Compound, Space group, Case, Functional, Median mean free path of heat carriers [nm], Median vg (heat carriers) [km s⁻¹], Median τ of heat-carrying phonons [ps]
MgPt3O6, Cmmm, at 300 K, DFT-r2SCAN, 110, 3.0, 36
CuAu-I In0.5Al0.5As, -, 600 K, r2SCAN+rVV10, 86, 2.3, 36
Gd2Be2GeO7, P-421m, at 300 K, DFT-r2SCAN, 100, 3.3, 23
perovskite YTiO3, Pnma, at 300 K, r2SCAN+U, 31, 3.5, 8.1
GaGeSe3, P-31m, 300 K, r2SCAN+rVV10, 31, 2.4, 9.6
Nb2TiUO10, Fddd, 300 K, DFT-r2SCAN, 5.6, 2.3, 3.3
Zr3O3N2, Cmcm, 300 K, DFT-r2SCAN, 91, 3.6, 21
Sr3TaP3O, Pnma, at 600 K, r2SCAN+rVV10, 26, 2.3, 9.5
Sr2(CN2)Cl2, C2/m, at 600 K, DFT-r2SCAN, 9.5, 2.3, 3.6
HfF4, C2/c, at 300 K, DFT-r2SCAN, 35, 3.2, 8.9
ordered Ba1.5Sr0.5CaWO6, P1, 300 K, DFT-r2SCAN, 2.5, 2.1, 1.6
ordered In0.5Ga0.5As0.5P0.5, R3m, 300 K, r2SCAN+rVV10, 240, 2.5, 110
Dy2RbCl7, Pnma, 300 K, r2SCAN+rVV10, 7.0, 1.7, 4.1
CrGeNbO6, P42nm, 300 K, r2SCAN+U, 46, 4.1, 8.3
Ga2SrS4, I422, 300 K, DFT-r2SCAN, 23, 2.7, 7.5
La3WO6(BO3), P63, at 600 K, DFT-r2SCAN, 2.2, 2.2, 1.4
ordered BaTe0.75S0.25, Pmmm, 300 K, r2SCAN+rVV10, 14, 1.6, 8.1
TaCuAg2S4, Pmn21, 300 K, DFT-r2SCAN, 13, 1.3, 8.3
Zr3La4O12, P-1, 300 K, DFT-r2SCAN, 44, 3.0, 12
MgS, R3m, 600 K, DFT-r2SCAN, 29, 3.2, 7.8
Ca6PtO8, Fm-3m, at 600 K, DFT-r2SCAN, 29, 3.4, 8.2
Rh2O3(II)-type Al2O3, -, 300 K, DFT-r2SCAN, 30, 5.9, 4.7
Ba2LaC3O9F, P21/m, 300 K, DFT-r2SCAN, 15, 2.3, 5.0
Ga4GeSb2Te, I-42m, 600 K, r2SCAN+rVV10, 56, 2.1, 22
YLa3Rb4S8, R-3m, 600 K, r2SCAN+rVV10, 16, 2.2, 6.7
TiCaO3, P21/c, 300 K, DFT-r2SCAN, 23, 3.4, 5.7
3R-MoSe2, R3m, at 300 K, r2SCAN+rVV10, 120, 3.0, 31
MgBeSi2P4, I-4, at 300 K, DFT-r2SCAN, 210, 4.1, 45
RuAlO4, P21/c, 300 K, DFT-r2SCAN, 66, 4.5, 14
La4MnSi3O13, P63, at 600 K, r2SCAN+U, 8.3, 2.8, 2.9
IrMgBa2O6, Fm-3m, 600 K, DFT-r2SCAN, 24, 3.0, 8.6
ordered Sr0.8Ca0.2Te, I4/mmm, 300 K, r2SCAN+rVV10, 29, 1.8, 14